| Formula | Space group | Method | Valence spin splitting [meV] | Conduction spin splitting [meV] | Conduction spin splitting coefficient α [eV Å] |
|---|---|---|---|---|---|
| BiMg2CaAs | P3m1, No. 156 | r2SCAN + SOC | 0.00 | 0.00 | 0.28 |